Simulation summary

N on O's site with added H near the interface of amorphous Al2O3 on amorphous In3GaZn2O8 (2.4 Å into the amorphous In3GaZn2O8 from interface 1) was studied in TASK (remark: one site in one model; a metastable level in HSE06; the glass itself may hold the carrier; the passivant doesn't stay bonded at the defect; includes a wider rearrangement of the stack; the same calculation in HSE06 missed its lab check), where its E_t − E_v (+2/+1), a-In3GaZn2O8 equals 0.25 eV.
Within PBE0-D3(BJ)//ωB97X-D3(BJ), the gas-phase oxidative addition WCp2 + Cl2 → WCp2Cl2 (remark: the same calculation in ωB97M-V missed its lab check on transition metals' reaction enthalpies; strong spin-orbit coupling is left out) is found to have a H(products) − H(reactants) at 298 K of -442.4 kJ/mol.